First-principles data

Crystal & Space group & System & Method & Remark & Result \\
\hline
Pt6GaGe & I-42m & - & r2SCAN & - & mass density 18.02 g/cm^3; decomposition energy (negative if stable) 0 meV/atom; cohesive energy 5.50 eV/atom; DOS at the Fermi level 0.55 per eV per atom \\
TlEr$_{3}$Te$_{2}$ & No. 12 & - & r2SCAN+rVV10 & - & modulus of rigidity (G) 34 GPa; modulus of elasticity in tension 87 GPa \\
Ti$_{9}$In$_{3}$O$_{2}$(001) surface & No. 12 & - & r2SCAN & on the O side of (001), with the saddle 0.14 eV below the gas & ΔE‡_diss from H$_{2}$(g) (r²SCAN) 0 eV \\
open-framework elemental silicon (Si24) & - & S on a lattice site & r2SCAN, against HSE06's band edges & - & depth of the donor charge transition level from the CBM 0.52 eV; defect acceptor level above the valence band edge 0.95 eV; depth of the deepest CTL from the closest band edge 0.52 eV \\
D019 WIr3 & P63/mmc & - & r2SCAN+rVV10 & - & calculated E$_{g}$ 0.00 eV \\
Ga$_{2}$Si$_{2}$O$_{7}$ & No. 14 & - & DD-r2SCANH with spin-orbit coupling & - & DD-r2SCANH minimum direct gap minus fundamental gap 0.04 eV \\
ThFe$_{2}$SiC & No. 63 & - & PBEsol & - & mass density 9.32 g/cm^3; decomposition energy (negative if stable) -18 meV/atom; DOS at the Fermi level 0.58 per eV per atom \\
rock-salt lanthanum monotelluride(100) surface & - & - & r2SCAN+rVV10 & - & surface energy σ 0.57 J m⁻² \\